With DFT-HSE06, we obtain for a pair made of a substitutional C impurity at the B site and a substitutional C impurity at the B site in c-BN (charge +1, spin 1/2, about Cs symmetry, nucleus: B with 4 N at 1.55 to 1.57 Å, 2.34 Å from the atom with the most spin) (remark: in a test radical the isotropic part was over 25% off the all-electron value) an isotropic ¹¹B hyperfine coupling constant of 22.4 MHz and a ¹¹B anisotropic hyperfine constant b (A∥ = a + 2b) of 1.80 MHz.